Computed values

With GGA-PBEsol, we obtain for the (010) surface of TiMo in Cmmm (11.7 Å film) (remark: doubtful: it includes the strain energy of another functional's geometry) a γ_surf of 2.50 J/m².
With PET-OMat-S (machine-learned potential), we obtain for the (111) facet of cubic AuSn2 in Fm-3m (11.5 Å film) a γ_surf of 0.30 J/m².
With LDA, we obtain for the (110) facet of cubic AlSb in F-43m (17.4 Å film) (remark: doubtful: it includes the strain energy of another functional's geometry) a γ_surf of 0.71 J/m².
Calculations on the (010) facet of monoclinic Hf2CN in C2/m (8.1 Å film) with r²SCAN (remark: doubtful: it includes the strain energy of another functional's geometry) yield a γ_surf of 3.42 J/m².
Calculations on the (010) surface of Ag2CuAl2 in Immm (5.9 Å film) with LDA (remark: doubtful: it includes the strain energy of another functional's geometry) yield a γ_surf of 1.42 J/m².
With PET-OMat-S (machine-learned potential), we obtain for the (110) surface of Na4H3F in P4/mmm (11.8 Å film) a γ_surf of 0.20 J/m².
Calculations on the (111) facet of fluorite-type CoSi2 in Fm-3m (15.5 Å film) with GGA-PBE yield a γ_surf of 1.45 J/m².
Calculations on the (100) surface of La2BiO2 in I4/mmm (4.1 Å film) with SevenNet-l3i5 (machine-learned potential) yield a γ_surf of 0.59 J/m².
Calculations on the (010) facet of monoclinic ordered Ta0.5Nb0.5Ga3 in C2/m (3.8 Å film) with PET-OMAD-S (machine-learned potential) yield a γ_surf of 1.62 J/m².
Calculations on the (11-20) facet of rhombohedral InGaAsSb in R3m (6.5 Å film) with r²SCAN yield a γ_surf of 0.44 J/m².
With r²SCAN, we obtain for the (010) facet of orthorhombic WMoO5 in Amm2 (9.3 Å film) (remark: doubtful: it includes the strain energy of another functional's geometry) a γ_surf of 0.89 J/m².
With PET-OMat-S (machine-learned potential), we obtain for the (010) facet of orthorhombic Ni2Ge in Pnma (3.8 Å film) a γ_surf of 1.52 J/m².